* Mo(110)-(2×1) with 0.5 ML of O in threefold hollow sites, surface Mo atom (bonded to 2 O and 10 Mo, and to Cl of the adsorbate; 1.1 Å below the adsorbate-free surface's top heavy atom) beside intact adsorbed AlMe2Cl, 0.89 nm⁻² coverage: r2SCAN+rVV10 (remark: at best metastable, as a reacted form is lower) shortest bond length Mo-O 2.04 Å, longest bond length Mo-O 2.18 Å, shortest bond length Mo-Mo 2.61 Å, longest bond length Mo-Mo 3.18 Å, bond length Mo-Cl (to the adsorbate) 2.64 Å